Computed values

| formula | symmetry | system | method | remark | E_f [eV/atom] |
|---|---|---|---|---|---|
| Au₃SrGe | #129 | - | hybrid DFT (HSE06) | - | -0.51 |
| Zr3In2 | R-3m | - | PET-OMat-S (machine-learned potential) | - | -0.21 |
| Pt₃SeS₅ | #146 | - | rev-vdW-DF2 | - | -0.46 |
| Sr2RuMnO6 | P4/mbm | - | DFT (PBEsol) | doubtful | -2.14 |
| Mg4CdTe5 | P3m1 | - | TPSS | doubtful: it includes the strain energy of another functional's geometry | -0.82 |
| ZnLa₂BaS₅ | #140 | - | DFT (r2SCAN) | - | -2.19 |
| YSc2InC | P4/mmm | - | MACE-MPA-0 (machine-learned potential) | - | -0.63 |
| SiIBr₂ | #12 | - | r²SCAN+D3(BJ) | - | -0.92 |
| WNb₃Te₂S₂Se₄ | #6 | - | DFT (LDA) | doubtful: it includes the strain energy of another functional's geometry | -0.80 |
| AuRhNb | #107 | - | N12 | - | -0.30 |
| ZnMgSSe | #160 | - | hybrid DFT (HSE06) | - | -1.16 |
| Al₂Rh₄FeCd | #123 | - | DFT (PBEsol) | - | -0.55 |
| FePSe4 | C2/m | - | rev-vdW-DF2 | - | -0.19 |
| InWCl₆ | #216 | - | DFT (r2SCAN) | - | -1.02 |
| InZr₆Hf | #65 | ordered Cmmm structure | r²SCAN+SOC | doubtful: it includes the strain energy of another functional's geometry | -0.11 |
| Au₂NiPd₃ | #123 | in the ferromagnetic phase | MS-PBEl | doubtful: it includes the strain energy of another functional's geometry | -0.07 |
| Al₂Cu₃Ti₅ | #156 | - | mBEEF | doubtful: it includes the strain energy of another functional's geometry | -0.06 |
| Ga₂CdSiO₆ | #146 | - | DFT (r2SCAN) | - | -2.04 |
| full-Heusler SnPd₂Mn | - | - | MACE-MPA-0 (machine-learned potential) | - | -0.43 |
| Cu6MnO8 | Fm-3m | - | vdW-DF2 | doubtful: it includes the strain energy of another functional's geometry | -0.89 |
| CoTeI | #11 | - | SCAN | doubtful: it includes the strain energy of another functional's geometry | -0.26 |
| Pb₇Nb₁₀ | #162 | - | DFT (r2SCAN) | - | 0.22 |
| Zr5Cd2C3 | R-3m | - | DFT (r2SCAN) | - | -0.76 |
| NbTa₂B₄ | #71 | - | PET-OMat-S (machine-learned potential) | - | -0.78 |